Simulation summary

With TM, we obtain for TaCu<sub>3</sub>Se<sub>4</sub> (space group P-43m) an E<sub>form</sub> of -0.20 eV per atom.
Calculations on Cu2Ga2SeTe3 (space group C2) (-3.6% biaxial strain in the (001) plane, other dimensions held) with DFT-PBEsol yield a strain-induced change in total energy of 30.48 meV atom⁻¹ and a mean in-plane stress (negative in compression) of -5.791 GPa.